tetragonal TiNb4Rh5 (space group P4/mmm) by r²SCAN => bulk modulus 231 GPa
orthorhombic Rh2Ga (space group Pnma) by r²SCAN => bulk modulus 226 GPa
orthorhombic HfZr2IrAu2Al3 (space group Amm2) by r²SCAN => bulk modulus 156 GPa
tetragonal Ca2AgZn4Si3 (space group P-4m2) by r²SCAN => bulk modulus 77 GPa
monoclinic SrCrSeO6 (space group C2) by r²SCAN => bulk modulus 115 GPa
rhombohedral Y3Fe7Ga2 (space group R-3m) by r²SCAN => bulk modulus 98 GPa
Ta10Ge6B (space group P-31m) by r²SCAN => bulk modulus 217 GPa
tetragonal Zr6MoZn (space group I4/mmm) by r²SCAN => bulk modulus 107 GPa
TmPdSn (space group P-62m) by r²SCAN => bulk modulus 108 GPa
monoclinic Ba2ZnGeO (space group P2_1/m) by r2SCAN+rVV10 => bulk modulus 48 GPa
hexagonal Ti4AuGaC2 (space group P-6m2) by r²SCAN => bulk modulus 160 GPa
orthorhombic HoMoC2 (space group Pnma) by r²SCAN => bulk modulus 212 GPa
HfZr2In3 (space group Cmmm) by r²SCAN => bulk modulus 103 GPa
monoclinic ZrTi4Ir (space group C2/m) by r²SCAN => bulk modulus 135 GPa
hexagonal Mg3PdGa3Si2 (space group P-62m) by r²SCAN => bulk modulus 85 GPa
rhombohedral Ta3Nb2Mo2 (space group R-3m) by r²SCAN => bulk modulus 210 GPa
RhOF (space group Pmmn) by r2SCAN+rVV10 => bulk modulus 91 GPa
Sc2Zn15Ga2 (space group R-3m) by r²SCAN => bulk modulus 95 GPa
orthorhombic TaMnB3 (space group Cmcm) by r²SCAN => bulk modulus 266 GPa
tetragonal BaZn2AlSi (space group I4mm) by r²SCAN => bulk modulus 59 GPa
Sr2NiTiO6 (space group Fm-3m) by r2SCAN+U => bulk modulus 185 GPa
MnScF7 (space group P21) by r2SCAN+U => bulk modulus 50 GPa
monoclinic CuCo3(PO4)4 (space group Pm) by r2SCAN+U => bulk modulus 47 GPa
La2PdGe3 (space group Imm2) by r²SCAN => bulk modulus 84 GPa
monoclinic TiRhPt4 (space group C2/m) by r²SCAN => bulk modulus 260 GPa
Ba2IrO6 (space group P63mc) by r²SCAN => bulk modulus 76 GPa
Gd3BiO7 (space group Cmcm) by r²SCAN => bulk modulus 153 GPa
cubic Na5(CN2)3 (space group Im-3m) by r²SCAN => bulk modulus 49 GPa
tetragonal Mg2Hf2Ti (space group I4/mmm) by r²SCAN => bulk modulus 71 GPa
trigonal Na2GeTeO6 (space group P-31c) by r²SCAN => bulk modulus 94 GPa
orthorhombic CaIrZn4 (space group Pmma) by r²SCAN => bulk modulus 69 GPa
rhombohedral ordered Mg0.5Zn0.5In (space group R3m) by r²SCAN => bulk modulus 48 GPa